Simulation summary

HfAl₂O₅ in the amorphous state, one H2 molecule, solute at rest in its lowest-energy site in one amorphous cell, centred 2.27 Å from the nearest atom of the solute-free host, minimum solute–host separation r(H–O) = 2.03 Å by r2SCAN+rVV10 (remark: a learned potential made the glass; for the intact gas, which may also react with the glass) → largest harmonic wavenumber of the guest species with the host immobilized 4220 1/cm, 2nd highest guest harmonic frequency in the frozen-host approximation 890 1/cm, harmonic wavenumber ν̃ of the 3rd highest guest mode in a rigid glass matrix 630 1/cm, harmonic vibrational frequency of the guest's 4th highest mode with the glass atoms frozen 570 1/cm, harmonic vibrational frequency of the guest's 5th highest mode with the glass atoms frozen 530 1/cm, harmonic vibrational frequency of the guest's 6th highest mode with the glass atoms frozen 350 1/cm
Ta₃N₅ in the amorphous state, one H2 molecule, solute at rest in its lowest-energy site in one amorphous cell, centred 2.58 Å from the nearest atom of the solute-free host, minimum solute–host separation r(H–N) = 2.45 Å by r2SCAN+rVV10 (remark: a learned potential made the glass; for the intact gas, which may also react with the glass) → largest harmonic wavenumber of the guest species with the host immobilized 4350 1/cm, 2nd highest guest harmonic frequency in the frozen-host approximation 560 1/cm, harmonic wavenumber ν̃ of the 3rd highest guest mode in a rigid glass matrix 460 1/cm, harmonic vibrational frequency of the guest's 4th highest mode with the glass atoms frozen 410 1/cm, harmonic vibrational frequency of the guest's 5th highest mode with the glass atoms frozen 310 1/cm, harmonic vibrational frequency of the guest's 6th highest mode with the glass atoms frozen 160 1/cm
amorphous In2O3, one H2 molecule, at one cell's lowest site, centred 2.63 Å from the nearest atom of the undisturbed glass, closest contact H to O 2.37 Å, at rest by r2SCAN+rVV10 (remark: a learned potential made the glass; for the intact gas, which may also react with the glass) → largest harmonic wavenumber of the guest species with the host immobilized 4180 1/cm, 2nd highest guest harmonic frequency in the frozen-host approximation 580 1/cm, harmonic wavenumber ν̃ of the 3rd highest guest mode in a rigid glass matrix 510 1/cm, harmonic vibrational frequency of the guest's 4th highest mode with the glass atoms frozen 430 1/cm, harmonic vibrational frequency of the guest's 5th highest mode with the glass atoms frozen 380 1/cm, harmonic vibrational frequency of the guest's 6th highest mode with the glass atoms frozen 290 1/cm
GeS₂ in the amorphous state, one HCl molecule, solute at rest in its lowest-energy site in one amorphous cell, centred 2.92 Å from the nearest atom of the solute-free host, minimum solute–host separation r(H–S) = 2.12 Å by r2SCAN+rVV10 (remark: a learned potential made the glass; for the intact gas, which may also react with the glass) → largest harmonic wavenumber of the guest species with the host immobilized 2310 1/cm, 2nd highest guest harmonic frequency in the frozen-host approximation 570 1/cm, harmonic wavenumber ν̃ of the 3rd highest guest mode in a rigid glass matrix 490 1/cm, harmonic vibrational frequency of the guest's 4th highest mode with the glass atoms frozen 140 1/cm, harmonic vibrational frequency of the guest's 5th highest mode with the glass atoms frozen 80 1/cm, harmonic vibrational frequency of the guest's 6th highest mode with the glass atoms frozen 60 1/cm
H-containing amorphous SiBCN (8 at.% H, simulated as Si₂₈B₂₄N₅₄C₈H₁₀), one NO molecule, at the transition state in the bottleneck of one simulation cell, centered 1.73 Å from the nearest atom of the unperturbed glass, shortest contact O···H 2.03 Å by r2SCAN+rVV10 (remark: the glass is a bond-switching model; the search can miss sites where the gas takes an electron or reacts; for the intact gas, which may also react with the glass; what the saddle joins is unconfirmed; the barrier is only a lower bound for its path; the top is approximate, as no saddle converged) → largest harmonic wavenumber of the guest species with the host immobilized 1870 1/cm, 2nd highest guest harmonic frequency in the frozen-host approximation 270 1/cm, harmonic wavenumber ν̃ of the 3rd highest guest mode in a rigid glass matrix 240 1/cm, harmonic vibrational frequency of the guest's 4th highest mode with the glass atoms frozen 190 1/cm, harmonic vibrational frequency of the guest's 5th highest mode with the glass atoms frozen 110 1/cm